First-principles data

[transition-state theory on r2SCAN+rVV10] a single Al adatom on bare monoclinic ZrO2(-111) (remark: this method missed its lab check on barriers): single-path hopping rate in the second most favorable direction at 25 °C = 2.2e-05 s⁻¹, single-path hopping rate in the second most favorable direction at 100 °C = 0.081 s⁻¹, single-path hopping rate in the second most favorable direction at 250 °C = 940 s⁻¹, single-path hopping rate in the second most favorable direction at 400 °C = 170000 s⁻¹